Calculated properties

compound  space group  functional  crystal density [g/cm³]  E_compound − E_competing phases [meV/atom]  crystal binding energy relative to isolated atoms [eV/atom]  DOS(EF) [per eV per atom]
HfNi₄As₄  Pm  r2SCAN+rVV10  8.84  125  4.69  0.49